Simulation summary

aluminum arsenide, interstitial indium diffusion, q=+3; DFT (r2SCAN); migration energy (E$_{m}$) for three-dimensional transport 1.55 eV
ordered Mg$_{0.5}$Cd$_{0.5}$SiP$_{2}$ in I-4, V$_{\mathrm{Mg}}$, optimal growth conditions for forming the defect; r²SCAN with HSE06 band edges; formation energy with the Fermi level at midgap 2.13 eV
Ta3N5 in Cmcm, F on N's site, site 8f at 0 0.05 0.12; DD-RSH-CAM (remark: further charges may be stable); (2+/+) thermodynamic transition level above the valence band edge 2.34 eV; (2+/+) thermodynamic transition level below the conduction band edge 0.01 eV; (+/0) thermodynamic transition level above the valence band edge 2.35 eV; (+/0) thermodynamic transition level below the conduction band edge 0.00 eV
orthorhombic lanthanum tantalate, O$_{\mathrm{i}}$; hybrid DFT (HSE06) (remark: further charges may be stable; The perfect crystal gains by a distortion that a defect or a carrier set off in the larger supercell, so it is probably unstable at 0 K, and these numbers are for the undistorted form); (0/2−) thermodynamic transition level above the valence band edge 2.32 eV; (0/2−) thermodynamic transition level below the conduction band edge 2.64 eV
NbNiGe (100) surface in Pnma, Nb-terminated, with Ni beneath; DFT (r2SCAN); average surface stress (f$_{xx}$ + f$_{yy}$)/2 (positive in tension) -2.3 N/m
marcasite-type FeSe2 in Pnnm, (010) surface, ending in Se over Fe, from the bulk band edges; hybrid DFT (HSE06); VBM depth below vacuum 5.31 eV
Pb0.233In0.767Te in Fm-3m, random alloy; r²SCAN+rVV10; mixing energy 20.2 meV/atom; regular-solution interaction parameter 0.226 eV per shared site; density 7.13 g/cm^3; excess volume relative to Vegard's law 0.2 %
CsAgHfTe3 in P21/m, Ba on Cs's site, in the growth that favours it most; r²SCAN+rVV10 with HSE06 band edges; charge-state +1 formation energy (E$_{F}$ at the VB maximum) 0.45 eV; charge-state 0 formation energy (E$_{F}$ at the VB maximum) 1.18 eV
Li$_{2}$CdSiO$_{4}$ (120) surface in Pmn2$_{1}$, Li-terminated, with CdO, O and LiO$_{2}$ beneath, from the bulk band edges; DFT (r2SCAN); CBM depth below vacuum 2.56 eV
Ba2SrO3 in P-3m1, (10-10) surface, ending in BaO over SrO; DFT (r2SCAN); surface energy 1.05 J m-2
La$_{4}$RuN in C2/m; r²SCAN+rVV10; theoretical monolayer energy gap 0.00 eV
YWN$_{3}$ in C2/c, Cr$_{\mathrm{W}}$; DD-RSH-CAM; (−/2−) thermodynamic transition level above the valence band edge 2.12 eV; (−/2−) thermodynamic transition level below the conduction band edge 1.62 eV